Computed values

Within r2SCAN meta-GGA, half-Heusler TiPtGe (F-43m) (at 6 GPa) is found to have a volume of 17.0 Å³ per atom. Within r2SCAN meta-GGA, Mg2ZnCdSe4 (I-4) is found to have a volume of 26.0 Å³ per atom. Within TPSS, CaIn2B2O7 (R32) (2 GPa) is found to have a volume of 15.9 Å³ per atom. Si5C4Ge (Cm) was studied in r2SCAN meta-GGA, where its volume equals 12.0 Å³ per atom.